First-principles data

Ga2AlB2P5 (space group Cm), (010) surface, 5.3 Å film / r2SCAN meta-GGA / VBM depth below vacuum 5.58 eV